DFT results

compound & method & remark & minimum thermal conductivity at 300 K (Cahill-Pohl model) [W/mK] & Cahill–Pohl κ$_{min}$(T → ∞) [W/mK] & longitudinal sound speed c$_L$ [km/s] & transverse sound speed c$_T$ [km/s] \\
\hline
amorphous Ta$_2$O$_5$-Al$_2$O$_3$ (43 mol% Al$_2$O$_3$, balance Ta$_2$O$_5$) & r2SCAN+rVV10 & a learned potential made the glass & 0.90 & 0.99 & 4.65 & 2.56 \\
amorphous B$_{0.75}$Si$_{0.25}$ (ρ = 2.494 g/cm³) & r2SCAN+rVV10 & a learned potential made the glass & 1.7 & 2.8 & 10.8 & 6.53 \\
amorphous Ge$_{0.25}$Te$_{0.25}$Se$_{0.5}$ & r2SCAN+rVV10 & a learned potential made the glass; its conductivities tend to be high & 0.25 & 0.26 & 2.21 & 1.22 \\
amorphous Se$_{36}$Sb$_{33}$Te$_{31}$ & r2SCAN+rVV10 & a learned potential made the glass; its conductivities tend to be high & 0.25 & 0.25 & 2.22 & 1.19 \\
amorphous Se$_{63}$As$_{15}$Ge$_{12}$Te$_{10}$ & r2SCAN+rVV10 & a learned potential made the glass; its conductivities tend to be high & 0.24 & 0.25 & 2.10 & 1.14 \\
amorphous Al$_2$O$_3$-SiO$_2$ (36.1 mol% Al$_2$O$_3$, balance SiO$_2$) & r2SCAN+rVV10 & a learned potential made the glass & 1.2 & 1.5 & 6.63 & 3.80 \\
amorphous Hf80Al20 oxynitride with 50% N & r2SCAN+rVV10 & a learned potential made the glass & 0.97 & 1.1 & 5.12 & 2.69 \\
amorphous Te$_{58}$As$_{34}$Sb$_8$ & r2SCAN+rVV10 & a learned potential made the glass; its conductivities tend to be high & 0.25 & 0.26 & 2.27 & 1.21 \\
amorphous Nb$_2$O$_5$-TiO$_2$-WO$_3$-ZrO$_2$ (23.5 mol% Nb$_2$O$_5$, 22.2 mol% WO$_3$ and 19.8 mol% ZrO$_2$, balance TiO$_2$) & r2SCAN+rVV10 & a learned potential made the glass & 0.83 & 0.90 & 4.49 & 2.51 \\
amorphous Se$_{81}$As$_{19}$ & r2SCAN+rVV10 & a learned potential made the glass; its conductivities tend to be high & 0.24 & 0.24 & 2.07 & 1.08 \\
amorphous TiO$_2$-SiO$_2$-HfO$_2$ (37 mol% SiO$_2$ and 24 mol% HfO$_2$, balance TiO$_2$) & r2SCAN+rVV10 & a learned potential made the glass & 1.0 & 1.1 & 5.32 & 2.90 \\
amorphous TiO$_2$-Al$_2$O$_3$-HfO$_2$ (32.3 mol% HfO$_2$ and 19.8 mol% Al$_2$O$_3$, balance TiO$_2$) & r2SCAN+rVV10 & a learned potential made the glass & 1.1 & 1.3 & 5.93 & 3.14 \\
amorphous Ti$_{0.85}$Te$_{0.15}$O$_2$ & r2SCAN+rVV10 & a learned potential made the glass & 1.1 & 1.2 & 5.63 & 3.02 \\
amorphous S$_{67}$Ge$_{33}$ & r2SCAN+rVV10 & a learned potential made the glass; its conductivities tend to be high & 0.34 & 0.34 & 2.73 & 1.49 \\
amorphous ZnO-SiO$_2$-SnO$_2$ (22 mol% SiO$_2$ and 21 mol% SnO$_2$, balance ZnO) & r2SCAN+rVV10 & a learned potential made the glass & 0.98 & 1.1 & 5.31 & 2.67 \\
amorphous Ga$_2$O$_3$/ZrO$_2$-doped HfO$_2$ (15.6 mol% Ga$_2$O$_3$ and 6.9 mol% ZrO$_2$) & r2SCAN+rVV10 & a learned potential made the glass & 0.91 & 1.0 & 4.78 & 2.43 \\
amorphous Se$_{58}$Si$_{34}$Ge$_8$ & r2SCAN+rVV10 & a learned potential made the glass; its conductivities tend to be high & 0.34 & 0.34 & 2.74 & 1.54 \\
amorphous Ta$_2$O$_5$-Ga$_2$O$_3$-ZnO (36.1 mol% ZnO and 21.3 mol% Ga$_2$O$_3$, balance Ta$_2$O$_5$) & r2SCAN+rVV10 & a learned potential made the glass & 0.84 & 0.92 & 4.43 & 2.37 \\
amorphous Se$_{68}$Ge$_{20}$Sb$_{12}$ & r2SCAN+rVV10 & a learned potential made the glass; its conductivities tend to be high & 0.25 & 0.25 & 2.16 & 1.17 \\
amorphous Zn$_{0.57}$In$_{0.43}$O$_{1.215}$ & r2SCAN+rVV10 & a learned potential made the glass & 0.91 & 1.0 & 5.04 & 2.46 \\
an amorphous solid of 43.1% SiO2, 56.9% PbO by moles & r2SCAN+rVV10 & a learned potential made the glass & 0.48 & 0.50 & 2.83 & 1.53 \\
amorphous Ta$_2$O$_5$-TiO$_2$-ZrO$_2$-HfO$_2$ (26.6 mol% Ta$_2$O$_5$, 26.6 mol% ZrO$_2$ and 12.7 mol% HfO$_2$, balance TiO$_2$) & r2SCAN+rVV10 & a learned potential made the glass & 0.91 & 1.0 & 4.75 & 2.54 \\
amorphous In$_{0.91}$W$_{0.09}$O$_{1.635}$ & r2SCAN+rVV10 & a learned potential made the glass & 0.86 & 0.95 & 4.77 & 2.37 \\
amorphous ZrO$_2$-SiO$_2$-TeO$_2$ (32 mol% ZrO$_2$ and 17 mol% SiO$_2$, balance TeO$_2$) & r2SCAN+rVV10 & a learned potential made the glass & 0.71 & 0.75 & 3.85 & 2.16 \\